First-principles data

Ag10Te4Br3 (space group Cmcm) was studied in r²SCAN, where its density equals 7.19 g/cm³, its energy above competing phases equals -3 meV/atom and its cohesive energy equals 2.69 eV/atom.
SnPb2Cl6 (space group P-62m) was studied in vdW-DF-cx, where its magnetic moment equals 0.00 μB/atom.
AgAuBr2 (space group C2/m) was studied in r²SCAN, where its electron effective mass equals 0.49 m_e.
barium imide (BaNH) (space group I4mm) (species: NH3) was studied in r²SCAN, where its mean energy to give off all its NH3 equals 2.59 eV per molecule and its mass that it can give off as NH3 equals 3.7 %.
Within HSE, NbCuCl6 (space group R-3) is found to have a calculated band gap of 1.67 eV.
Within r²SCAN, Co2MgP2 (space group I4/mmm) (remark: the magnetic order is undecided) is found to have a largest atomic moment of 0.59 μB, a magnetisation of 0.00 T, a size of the spin polarisation at Fermi level of 0.0 % and a lead of parallel spins over the best other order of -2 meV per magnetic atom.
Bi2Sr3O3Te3 (space group R3m) was studied in HSE, where its calculated least direct gap equals 1.61 eV.
Within r2SCAN+rVV10, Li2MoO4 (space group Pmn21) is found to have an energy above competing phases of 43 meV/atom.
Y2PSe (space group R-3m) was studied in r²SCAN, where its volume equals 23.4 Å³/atom.
ThSi2 (space group P6/mmm) was studied in PBEsol with the coupling to phonons, where its Sommerfeld coefficient γ equals 4.57 mJ/(mol K²).
GaPdLi2 (space group F-43m) was studied in r²SCAN, where its width of the hyperbolic range of photon energy equals 0.00 eV, its chroma C* equals 19, its lightness L* equals 93, its redness a* equals -4, its yellowness b* equals 19 and its least plasma energy over polarisations equals 7.59 eV.
Within r²SCAN, PdBaP2 (space group Cmcm) is found to have a magnetic moment of 0.00 μB/atom.